formula & symmetry & case & functional & remark & result \\
\hline
Pca2₁ HfO$_2$ with Y on 6.25% and Nb on 6.25% of the cation sites & - & (001) film, biaxial strain ε = 0%, one quasi-random cation arrangement in a Hf$_{28}$Y$_2$Nb$_2$O$_{64}$ cell & r2SCAN+rVV10 & - & mean Bader charge of Y 2.25 e; mean Bader charge of Hf 2.73 e; mean Bader charge of Nb 2.88 e; mean Bader charge of O -1.36 e \\
β-gallium oxide & - & P$_\text{Ga}$, 4i Wyckoff site, 4 O neighbours, mean distance 1.85 Å & r2SCAN with HSE06 band edges & a further charge may be stable & highest stable charge 2 e; lowest stable charge 0.00 e \\
gas-phase reaction GeI3 → GeI2 + I & - & - & a collision-limit estimate on ωB97M(2)//PBE0-D3(BJ) & not checked against measurements & log10 of an upper bound on the high-pressure rate constant in s⁻¹ (200 °C) 5.3; log10 of an upper bound on the high-pressure rate constant in s⁻¹ (300 °C) 7.2; log10 of an upper bound on the high-pressure rate constant in s⁻¹ (400 °C) 8.6 \\
perovskite SrTiO3 with 1 La for Sr and 1 Al for Ti in 4 formula units & - & lowest arrangement found, (111) film at +2% biaxial strain, space group P1 & r2SCAN+rVV10 & not checked against measurements; for one orientation of the dopants & mean bond length of Sr 2.735 Å; shortest bond of Sr 2.591 Å; effective coordination number of Sr 11.2; largest displacement of Sr from its ideal site 0.08 Å; mean bond length of La 2.679 Å; shortest bond of La 2.592 Å \\
clean GaN(10$\bar{1}$0) slab & - & C atom (in C3H9Si; bonded to 3 H and Si; C-Si 1.91 Å) of the adsorbed product of the step SiMe3(NMe2) → SiMe3* + NMe2*, at a coverage of 1.01/nm² & r2SCAN ΔSCF on r2SCAN+rVV10 geometries & not checked against measurements; the product may have lower forms & core-level C 1s binding-energy shift (relative to C bonded to 3 H and Si in gaseous SiMe3(NMe2)) -0.35 eV; initial-state part of the C 1s shift (relative to C bonded to 3 H and Si in gaseous SiMe3(NMe2)) 1.29 eV; final-state (screening) part of the C 1s shift (relative to C bonded to 3 H and Si in gaseous SiMe3(NMe2)) -1.64 eV \\
wurtzite CoO(0001) with 5.7 bridging OH per nm² (a model of cobalt's native oxide) versus amorphous SiO2 with 4.1 OH per nm² & - & initial uptake of MoOF4 with no inhibitor, precursor gas at 10 Pa & transition-state theory on r2SCAN+rVV10 (no better than guessing on published processes) & this method missed its lab check on sticking probabilities; first steps on ideal surfaces, not a film's selectivity; one patch of a glass that a learned potential made; the slab has a lower form; this approach missed its lab check on selectivity; uptake on oxidised Co may be too high & log10 of the uptake rate on oxidised Co over that on SiO2 (250 °C) 0.0; log10 of the uptake rate on oxidised Co over that on SiO2 (400 °C) 0.5; log10 of the uptake rate on oxidised Co over that on SiO2 (550 °C) 0.8 \\
the gas-phase reaction GaFCl2 → GaCl2 + F & - & - & PBE0-D3(BJ) & - & Ga-F distance to the leaving ligand in the reactant 1.725 Å; total Wiberg-Mayer bond order to the leaving ligand 0.70; relaxed force constant of the bond that breaks 447 N/m; Bader charge on the leaving ligand in the reactant -0.70 e; electronic dissociation energy to unrelaxed fragments 498 kJ/mol \\
C dangling bond back-bonded to three Si atoms near the interface of SiO$_2$ on the polar (0001) and (000-1) faces of 4H-SiC & - & 0.8 Å into the 4H-SiC from interface 2, the C face, (000-1), of 4H-SiC against SiO2, total charge 0, reaction: C-F + H2O → C-OH + HF & r2SCAN+rVV10 + transition-state theory with a kT/h prefactor & one path at one site in one model; an end point may not be fully relaxed; not checked against measurements & log10 of the zero-point-corrected reverse rate per second (at 125 °C) -35.6; log10 of the zero-point-corrected reverse rate per second (at 400 °C) -15.5 \\
baddeleyite (zirconia) & - & N$_\text{O}$–V$_\text{O}$ pair, minimum-energy configuration at every charge state & r2SCAN meta-GGA & not checked against measurements & relaxation volume (charge -1, Fermi level at the valence band top) 2.0 Å³; relaxation volume (charge -1, Fermi level at the conduction band bottom) 1.9 Å³; slope of the formation energy with tensile biaxial strain in the (001) plane (charge -1, Fermi level at the valence band top) -59 meV/%; slope of the formation energy with tensile strain under uniaxial stress along [100] (charge -1, Fermi level at the valence band top) -57 meV/% \\
dissociative electron capture by gaseous Nb(NH$_2$)$_5$ to form the Nb(NH$_2$)$_4$⁻ anion and neutral NH$_2$ & - & - & r2SCAN-D4//ωB97X-D3(BJ) & not checked against measurements; a ground state's spin is unsure & thermochemical threshold energy at 0 K 3.15 eV \\
alpha-quartz silica & - & Zr$_\text{Si}$–F$_\text{i}$ pair, net charge -1 e & r2SCAN meta-GGA & - & Bader charge of O (mean over 2 atoms 2.1 Å from the defect's centre) -1.47 e; Bader charge of O (one atom 2.4 Å from the defect's centre) -1.47 e; Bader charge of Si (one atom 2.8 Å from the defect's centre) 3.21 e; Bader charge of O (one atom 3.0 Å from the defect's centre, the lower in value of 2 sorts there) -1.62 e; Bader charge of O (one atom 3.0 Å from the defect's centre, the higher in value of 2 sorts there) -1.49 e; Bader charge of Si (one atom 3.0 Å from the defect's centre) 3.22 e \\
monoclinic hafnium oxide & P2$_1$/c & Si$_\text{Hf}$–N$_\text{i}$ pair, charge -1, at a 4-fold site of O, C1 symmetry, local vibrational mode: the 3rd highest of 4, mainly a stretch of O-Si & RPBE at r2SCAN's lattice & its lab check passed, but had no case like this & harmonic wavenumber 871 cm-1 \\
Si-site B at the commensurate MoSi$_2$(110)/TaN(0001) heterointerface, with tetragonal MoSi$_2$ and Ta-terminated TaN of WC type & - & 1 solute per 0.71 nm², 4:9 surface unit cell match, twist angle 0.1°, TaN strain 2.8% and 2.5% & r2SCAN meta-GGA & not checked against measurements; an idealized interface, with no sites tried inside the TaN; the host has moments that may be an artifact; the conductor would break within itself first & free-surface segregation energy from a substitutional site in bulk MoSi2 (negative if bound) (solute on the MoSi2 fracture surface) -0.37 eV \\
gas-phase reaction BMe2(NiPr2) → BHMe2 + iPrN=CMe2 & - & - & PBE0-D3(BJ) & not checked against measurements & reaction enthalpy at 298 K 193.1 kJ/mol; reaction entropy at 298 K and 1 bar 212 J/(mol K) \\
reaction Ti(N(CH3)2)Cl* → TiCl* + N(CH3)2* on Al-terminated Al3Ti(110) & - & - & optB88-vdW//rev-vdW-DF2 & the same calculation in rev-vdW-DF2 missed its lab check; the program warned about an electronic state & activation barrier from the adsorbed reactant 0.96 eV \\
Si(100)-(2×1), with one H on each dimer atom & - & etch step (*Si)2(*SiH)SiH + H2O(g) → (*Si)2SiH(OH) + *SiH2 (H2O breaking the Si-Si dimer bond), 1.18 nm² cell & transition-state theory on ωB97M-V//r2SCAN+rVV10 & r2SCAN+rVV10 missed its lab check on barriers & log10 of the rate of crossing the barrier in s⁻¹ (from the gas at 1 Torr, per free site, 25 °C) -18.0; log10 of the rate of crossing the barrier in s⁻¹ (from the gas at 1 Torr, per free site, 250 °C) -9.1; log10 of the rate of crossing the barrier in s⁻¹ (from the gas at 1 Torr, per free site, 600 °C) -4.3; log10 of the rate constant of crossing the barrier in s⁻¹ (from the adsorbed state, 25 °C) -12.4; log10 of the rate constant of crossing the barrier in s⁻¹ (from the adsorbed state, 250 °C) -2.1 \\
interstitial F at the coincidence interface of B20 CoSi(001) with Ta-terminated WC-type TaN(0001) & - & 1 solute per 1.54 nm², 8:21 surface unit cell match, twist angle 0°, TaN strain -0.5% and -1.5% & r2SCAN meta-GGA & this method missed its lab check; an idealized interface, with no sites tried inside the TaN; may not be fully relaxed; the host has moments that may be an artifact; the interface was relaxed in a higher electronic state; the conductor would break within itself first & Rice-Wang change in the work of separation per solute atom (negative if embrittling) (solute on the TaN fracture surface) -3.51 eV; change in the work of separation per area (solute on the TaN fracture surface) -0.37 J/m² \\
gas-phase dissociative electron attachment e⁻ + GeCl3(NEtMe) → GeCl2(NEtMe) + Cl⁻ & - & - & ωB97M-V//ωB97X-D3(BJ) & not checked against measurements & thermochemical threshold energy at 0 K 0.21 eV \\
adlayer of EtCp on Si-terminated NiSi2(111) & - & surface cell area 1.15 nm² & rev-vdW-DF2 & - & work function (3.5 per nm²) 3.98 eV; mean Bader charge per adsorbate (3.5 per nm²) -0.84 e; work function (4.3 per nm²) 3.99 eV; mean Bader charge per adsorbate (4.3 per nm²) -0.77 e; work function (5.2 per nm²) 3.75 eV; mean Bader charge per adsorbate (5.2 per nm²) -0.85 e \\
Sb substituting for Si at the coincidence interface between O-terminated α-quartz SiO$_2$(0001) and B20 CoSi(001) & - & solute on an Si site, 0.6 Å from the interface, 1.54 nm²/solute, 8:7 matched surface cells, rotated 0°, SiO$_2$ strained by 2.9%/1.8% & r2SCAN meta-GGA & not checked against measurements; an idealized interface, with no sites tried inside the SiO2; the partner has distorted; the host has moments that may be an artifact; the interface was relaxed in a higher electronic state; the solute relaxes over 1 Å off that site & segregation energy from a substitutional site in bulk CoSi (negative if bound) -2.07 eV \\
Sb substitution for Si at the (011) TB in MnP-type NiSi & - & solute swapped for a Si atom 2.0 Å from the plane of the boundary, one per 0.66 nm² of boundary area & r2SCAN meta-GGA & not checked against measurements & segregation energy from a substitutional site in bulk NiSi (negative if bound) -0.08 eV \\
InGaZnO$_4$ in a low-density amorphous state at 4.75 g/cm³ & - & O atom (bonded to 2 In and 2 Zn; 2.64 Å from the defect) at an O vacancy holding one H (charge +1; as H on metal; the missing O was bonded to 3 In; nearest metals In at 1.9 Å, In at 2.1 Å, In at 2.1 Å, Zn at 3.2 Å and Zn at 3.4 Å) & HSE06 on r2SCAN geometries & such values missed their lab check; a learned potential made the glass & quadrupole coupling C_Q of ¹⁷O -1.32 MHz \\
gaseous BH3(AsH3) & - & name: (arsine)trihydridoboron & ωB97X-D3(BJ) & - & Hirshfeld charge on the B atom -0.13 e; Hirshfeld charge on each lone H on the central B -0.08 e; Hirshfeld charge on the arsine ligand 0.36 e \\
titanium disilicide & Cmcm & randomly located oxygen interstitial defects (O_i), 6.1 defects per 100 lattice sites & r2SCAN on PBEsol geometries & - & density of states at the Fermi level 0.32 states/(eV atom) \\
the reaction Al(CH3)2* + WOF4* → Al(CH3)2F* + WOF3* on W(110) & - & - & r2SCAN+rVV10//rev-vdW-DF2 & this method puts whole depositions too far uphill; a bond is so stretched that an adsorbate may be little more than its pieces & reaction energy (each species adsorbed separately) -1.44 eV \\
Al(CH3)3 adsorbed on Al-terminated θ-CuAl2(001) precovered with 2.2 hfac per nm² & - & 1.83 nm² cell, hfac: hexafluoroacetylacetonate & RPBE//rev-vdW-DF2 & the same calculation in rev-vdW-DF2 missed its lab check on clean surfaces; the layer rearranges into a lower form than its reference; the search may have missed a lower arrangement of the layer; the clean surface's cell may differ in width; it binds differently on the clean surface & change in adsorption energy from the clean surface (positive if weaker) 0.43 eV \\
Mo$_3$Si film grown by thermal ALD from sequential MoO$_2$Cl$_2$ and Si$_3$H$_8$ exposures, in that order, on Si-terminated Mo$_3$Si(110) & - & doses: 10 Pa for 2 s then 100 Pa for 10 s, with 5 s purges & a mean-field microkinetic model on optB88-vdW//rev-vdW-DF2 (worse than guessing on published processes) & this model missed its lab check; some by-products' volatility is assumed; saturation is unsure, as dense layers rebuild the surface; no growth of Mo3Si, with solid SiO2 favoured; that may be false, as this functional puts deposition too far uphill; not yet steady & net Mo growth per cycle (100 °C) 0.0099 atoms/nm²; net Si growth per cycle (100 °C) 0.020 atoms/nm² \\
intermediate in the gas-phase ligand-exchange reaction ZrF4 + AlCl3 → ZrClF3 + AlCl2F & - & singlet, with both the reactant and the product bonds & r2SCAN-D4//ωB97X-D3(BJ) & not checked against measurements & enthalpy at 298 K relative to the separated reactants -130.3 kJ/mol \\
cubic indium oxide & - & Al$_\text{In}$–C$_\text{O}$ pair, charge +2, C1 symmetry, local vibrational mode: the 3rd highest of 7 & HSE06 at r2SCAN's lattice & its lab check passed, but had no case like this; the structure may be metastable in r2SCAN & harmonic wavenumber 824 cm-1 \\
first transition state in the aqueous cleavage of the Si-H bond of SiH(SiH3)2-H (a cluster model of silicon) by OH⁻ & - & no further explicit waters, etchant at 1 mol/L, associative path; at this point: Si-O forms & B3LYP-D4/C-PCM & - & Si-H distance (bond to the leaving group) 1.487 Å; magnitude of the imaginary frequency 78 cm-1; Si-O distance (forming bond) 3.187 Å; angle between the forming bond and the bond to the leaving group 73 degrees \\
OH adsorbed on the β-Si$_3$N$_4$(0001) surface bearing 6.0 F and 6.0 NH groups per nm² & - & adsorbed as the whole molecule, 0.67 per square nanometre & rev-vdW-DF2//r2SCAN+rVV10 & not checked against measurements; the gap nearly closes, so it's sensitive to the cell and method; a bond of the surface opens & adsorption energy (negative if bound) -1.15 eV \\
bare a-Al$_2$O$_3$ & - & surface O atom (bonded to 2 Al, and to O of the adsorbate; level with the adsorbate-free surface's top heavy atom) beside adsorbed atomic O, at a coverage of 0.90/nm² & r2SCAN ΔSCF on r2SCAN+rVV10 geometries & one small patch, and a learned potential made the glass; less sure, as electrons probably drifted into a level that the hole pulls down & core-level O 1s binding energy (from the vacuum level of the adsorbate-free surface, calibrated to one measured line) 538.13 eV; core-level O 1s binding-energy shift (relative to the substrate's own line) 1.26 eV; final-state (screening) part of the O 1s shift (relative to the substrate's own line) 0.15 eV \\